Simulation summary

formula & system & functional & remark & result \\
\hline
fluorinated ZnO(10-10) surface of wurtzite, 11.9 F per nm² & surface Zn atom (bonded to O and 2 F, and to Cl of the adsorbate; 0.1 Å below the adsorbate-free surface's top heavy atom) beside reacted TaCl5 (split into Cl4Ta (on F, O and Zn) and Cl (on Zn)), coverage 0.75 per nm² & PBEsol ΔSCF on r2SCAN+rVV10 geometries & its lab check passed, but had no case like this; the surface is metastable, as it has a lower form; other products may be lower & Zn 2p3/2 relative binding energy (substrate line set to zero) 1.09 eV \\
fluorinated monoclinic HfO2(001), with 7.6 bridging F per nm² & Zn atom (bonded to 2 C, and to O of the surface) of intact adsorbed ZnEt2, coverage 0.95 per nm² & PBEsol ΔSCF on r2SCAN+rVV10 geometries & not checked against measurements; one of several forms of this termination; the surface is metastable, as it has a lower form & Zn 2p3/2 core-level shift vs. Zn bonded to 2 C in gas-phase diethylzinc -1.15 eV \\